DFT results

Calculations on Sn on Si's site in ZrSiO4 (I41/amd) with r²SCAN (remark: the spin is unsure; this charge state isn't settled) yield a m_loc(Sn), q = +3, PAW-sphere projection of 0.00 μB.